DFT results

Crystal; Space group; Case; Functional; Remark; Result; expt.
ordered TiSi₀.₅Ge₀.₅; C2/m; arsenic incorporated on the silicon sublattice (AsSi), x_As = 14.3%; DFT (r2SCAN); -; near-Fermi-level density of states (DOS, window half-width ≈ 0.4 eV) 0.555 states/eV per atom; -
H₂Zn₄AsPO₁₀; P1; -; DFT (r2SCAN); -; E_f -1.73 eV/atom; -
As2S3; C2/m; -; HSE06+D3(BJ); -; calculated Eg 1.37 eV; As2S3 (phase not stated): band gap 2.5 eV (single crystal, indirect, optical absorption)
Sn₄S₄Te₃Se; P3m1; -; PBEsol+D3; -; V/N 25.1 Å3/atom; -
WTeMo2O12; P4; -; DFT-PBEsol; -; V/N 13.2 Å3/atom; -
TiNbO₄; P4̄2₁m; -; hybrid DFT (HSE06); -; net magnetic moment μ 0.17 μB/atom; -
ferroelectric lithium metaniobate; R3c; tantalum incorporated on the niobium sublattice (TaNb), substituted fraction x = 1/8; PW91; -; "calculated largest gap near EF 3.513 eV; calculated energy separation between the highest filled and lowest empty states 3.513 eV"; undoped LiNbO3 (R3c): optical gap 3.8 eV (single crystal, onset of fundamental absorption, approximate)
Ti3V2Si3; P63/mcm; -; PW91; doubtful: it includes the strain energy of another functional's geometry; E_f -0.73 eV/atom; -
zinc-blende ZnSe; F4̄3m; (110) face, d_slab = 11.8 Å; DFT (r2SCAN); doubtful: it includes the strain energy of another functional's geometry; specific surface energy 0.41 J/m2; surface energy 0.6 J/m² ((110) face, fracture energy, fracture experiments)
BaFe₂P₂; I4/mmm; (101) face, d_slab = 7.2 Å; DFT-PBEsol; doubtful; "average nearest-neighbor distance ⟨dNN⟩ 2.386 angstrom; slab thickness between the outermost nuclei 6.045 angstrom; minimum atomic pair distance r_min 2.142 angstrom"; -
CoCu₃; Cmcm; gold incorporated on the copper sublattice (AuCu) (next to 2 Co and 10 Cu), x_Au = 4.17%; DFT-PBEsol; -; "near-Fermi-level density of states (DOS, window half-width ≈ 0.4 eV) 0.731 states/eV per atom; spin polarization near the Fermi level -56.41 %; net spin magnetic moment per cell 12.61 μB; max. atomic spin moment ms 1.587 μB"; -
SnCSi₂₂; Amm2; -; GFN1-xTB (tight binding); doubtful; CBM effective mass 0.38 m₀; -
Sc₂AlInO₆; R3; -; DFT (r2SCAN); doubtful: it includes the strain energy of another functional's geometry; ΔH_mix relative to ScInO₃ (R3c) and ScAlO₃ (R3c) 26.53 meV atom⁻¹; -
Pb₃ZrTi₂O₉; Pmm2; copper incorporated on the lead sublattice (CuPb) (site 2 of 2), substituted fraction x = 1/6; HSEsol; -; "calculated largest gap near EF 3.390 eV; calculated energy separation between the highest filled and lowest empty states 3.390 eV; net spin magnetic moment per cell 1 μB; max. atomic spin moment ms 0.653 μB"; -
cubic disilver oxide; Pn3̄m; (111) face, d_slab = 10.9 Å; WC; -; electron affinity 4.67 eV; -
Th2SiGe; Pmc21; (010) surface, 5.9 Å film; DFT-PBEsol; -; specific surface energy 1.53 J/m2; -
LiAlC; F4̄3m; -; DFT (LDA); -; V/N 9.4 Å3/atom; -
ordered Si₀.₅Sn₀.₅; P3m1; (112̄0) face, 4.3 Å film with H-terminated surfaces; DFT (LDA); -; calculated Eg 1.85 eV; -
M-type yttrium orthotantalate; -; neutral tantalum vacancy (VTa), 24-atom supercell; DFT-PBEsol; -; "net spin magnetic moment per cell 5 μB; max. atomic spin moment ms 0.692 μB"; -
PdNi₂; P3̄m1; (101̄0) face, d_slab = 11.4 Å; DFT (r2SCAN); -; net magnetic moment μ 0.62 μB/atom; -
ordered W₀.₂₅Mo₀.₇₅S₂; P6̄m2; gallium incorporated on the tungsten sublattice (GaW), substituted fraction x = 1/4; vdW-DF2; -; "calculated largest gap near EF 0.476 eV; calculated energy separation between the highest filled and lowest empty states 0.000 eV"; -
tin monocarbide; Fm3̄m; (001) face, d_slab = 7.1 Å; PET-OMat-S (machine-learned potential); -; specific surface energy 0.67 J/m2; -
Bi₄Sb₂S₉; -; 2D sheet; BLYP; -; electron affinity 4.92 eV; -
InGa₃P₂As₂; Cm; (010) face, d_slab = 10.0 Å; HSE06@PBE; -; calculated Eg 1.49 eV; -